Na3Li3Zn2NiO6 in P31m; LDA (remark: doubtful: it includes the strain energy of another functional's geometry); mixing energy relative to NaLiZnO2 and NaLiNiO2 in the P3m1 structure 36.86 meV atom⁻¹
trigonal Na3Li3ZnNi2O6 in No. 157; LDA (remark: doubtful: it includes the strain energy of another functional's geometry); mixing energy relative to NaLiZnO2 and NaLiNiO2 in the P3m1 structure 24.86 meV atom⁻¹